Calculated properties

| Crystal | Symmetry | Case | Theory | Remark | Result |
|---|---|---|---|---|---|
| cubic iridium | #225 | brittle cleavage parallel to the (210) crystallographic plane, separated into stepped faces in a 4.71 Å by 7.19 Å, 77° simulation cell | r2SCAN+rVV10 on r2SCAN geometries | not checked against measurements | ideal work of separation to form two relaxed surfaces in the most favorable configuration found with r2SCAN 7.43 J m-2 |
| TiO2 | I41/amd | cleavage on the (110) plane, anatase structure, cut between atomic planes 1.34 Å apart, with Ti and O outermost on both sides | PBEsol on rescaled r2SCAN geometries | not checked against measurements; may depend on the slab's thickness; the clean faces are a reconstruction, which may need heat to form | relaxed work of separation W_sep in the 1×1 surface cell (both surfaces combined) 2.22 J m-2 |
| hexagonal titanium diboride | #191 | brittle cleavage parallel to the (0001) crystallographic plane, structure type: AlB2, bulk layer spacing at the cut: 1.61 Å, terminations of the two faces: Ti/B | r2SCAN+rVV10 on r2SCAN geometries | not checked against measurements; r2SCAN probably overstates the clean faces' magnetism | relaxed work of separation W_sep in the 1×1 surface cell (both surfaces combined) 9.12 J m-2; unrelaxed work of separation (both surfaces combined) 9.32 J m-2; σ_max of the rigid traction–separation curve (estimated at the r²SCAN peak position) 54.9 GPa |
| orthorhombic zirconium disilicide | #63 | brittle cleavage parallel to the (001) crystallographic plane, C49, cell axes c < a < b, cleavage between planes separated by 1.83 Å, each surface exposing both Zr and Si | r²SCAN | not checked against measurements | relaxed work of separation W_sep in the 1×1 surface cell (both surfaces combined) 3.05 J m-2; unrelaxed work of separation (both surfaces combined) 3.45 J m-2; ideal cleavage strength (rigid separation) 30.2 GPa; crack opening at the maximum of the traction–separation curve 0.55 Å; rigid separation energy per cut bond 0.66 eV |
| cubic magnesia | #225 | brittle cleavage parallel to the (210) crystallographic plane, 4.20 Å × 9.38 Å simulation cell, separated along a stepped cut | HSE06 on r2SCAN geometries | not checked against measurements | ideal work of separation to form two relaxed surfaces in the most favorable configuration found with r2SCAN 2.96 J m-2 |
| cubic rhodium metal | #225 | cleavage along a (111) plane doped with Te at Rh sites, 4.0 Te atoms/nm² (1 per 4 primitive surface cells), charge-neutral supercell, cleaved between atomic layers 2.19 Å apart | r²SCAN | not checked against measurements | relaxed work of separation W_sep (both surfaces combined) 3.26 J m-2 |
| cubic strontium fluoride | #225 | brittle cleavage parallel to the (110) crystallographic plane, CaF2 prototype, layer spacing at the cut 2.05 Å, each side ending in a mixed Sr/F plane | r²SCAN | not checked against measurements | relaxed work of separation W_sep in the 1×1 surface cell (both surfaces combined) 1.297 J m-2; unrelaxed work of separation (both surfaces combined) 1.473 J m-2; ideal cleavage strength (rigid separation) 10.0 GPa; crack opening at the maximum of the traction–separation curve 0.52 Å; rigid separation energy per cut bond 0.27 eV |
| cubic cobalt monosilicide | #198 | brittle cleavage parallel to the (110) crystallographic plane, B20 structure, split where atomic planes are 0.39 Å apart, Si exposed on either face | r2SCAN+rVV10 on r2SCAN geometries | not checked against measurements; r2SCAN probably overstates the clean faces' magnetism | relaxed work of separation W_sep in the 1×1 surface cell (both surfaces combined) 4.79 J m-2; unrelaxed work of separation (both surfaces combined) 4.99 J m-2; σ_max of the rigid traction–separation curve (estimated at the r²SCAN peak position) 40.4 GPa |